We ran SevenNet-l3i5 (machine-learned potential) on a neutral Co vacancy in CoAs2 [P-1] (36-atom cell, Co-rich) and found that its E_f is 1.9 eV.
When neutral antisite sulfur on the copper sublattice (site 2 of 2) in enargite-type Cu3PS4 (32-atom cell, from the pure elements) is calculated with PBE, the E_f is 2.2 eV.
We ran MS2 on a neutral Ga-on-In antisite (site 2 of 3) in In3Ga4As7 [Cm] (42-atom cell, from the pure elements) (remark: doubtful: it includes the strain energy of another functional's geometry) and found that its E_f is -0.1 eV.
When a neutral Sb-on-Ga antisite (site 1 of 3) in Ga5AlSb6 [P2] (24-atom cell, from the pure elements) is calculated with r2SCAN (remark: doubtful), the E_f is 2.1 eV.
When a neutral Re vacancy in Cs2ReCl6 [Fm-3m] (36-atom cell, from the pure elements) is calculated with PBE (remark: doubtful), the E_f is 6.2 eV.
When a neutral vacancy on the oxygen sublattice in a sheet of NbO2 (under +1% of biaxial strain in its plane, 36-atom cell, Nb-rich) is calculated with PBEsol (remark: doubtful: it includes the strain energy of another functional's geometry), the E_f is -0.5 eV.
We ran r2SCAN on a neutral vacancy on the oxygen sublattice in NiP2O6 [No. 162] (27-atom cell, from the pure elements) (remark: not the ground state; doubtful: it includes the strain energy of another functional's geometry) and found that its E_f is 5.5 eV.
We ran PBE on a neutral zinc interstitial in zincblende ZnTe (32-atom cell, Te-rich) and found that its E_f is 2.9 eV.
We ran PET-OMAD-S (machine-learned potential) on a neutral vacancy on the niobium sublattice in NbWAl6 [No. 123] (32-atom cell, from the pure elements) and found that its E_f is 2.5 eV.
When neutral antisite indium on the gallium sublattice (site 2 of 3) in ordered In0.5Ga1.5O3 [No. 146] (40-atom cell, from the pure elements) is calculated with rSCAN (remark: doubtful: it includes the strain energy of another functional's geometry), the E_f is 0.9 eV.
When a neutral Si vacancy (site 3 of 5) in Si5C4Ge [Cm] (30-atom cell, from the pure elements) is calculated with r2SCAN, the E_f is 4.7 eV.
We ran PBEsol+D3 on a neutral vacancy on the gallium sublattice in cubic GaP (32-atom cell, Ga-rich) (remark: doubtful: it includes the strain energy of another functional's geometry) and found that its E_f is 4.4 eV.
When a neutral Si vacancy in GeSiO4 [I-4] (30-atom cell, from the pure elements) is calculated with TPSS (remark: doubtful: it includes the strain energy of another functional's geometry), the E_f is 12.0 eV.
We ran r2SCAN on a neutral vacancy on the zinc sublattice (site 3 of 4) in ordered Mg0.2Zn0.8O [No. 8] (30-atom cell, from the pure elements) and found that its E_f is 6.3 eV.
When a neutral Nb vacancy (3-fold site) in Ta2NbN3 [P3] (36-atom cell, from the pure elements) is calculated with PBEsol, the E_f is 4.8 eV.
When a neutral silicon interstitial in GeSiCSn [No. 156] (32-atom cell, from the pure elements) is calculated with LDA (remark: doubtful), the E_f is 4.0 eV.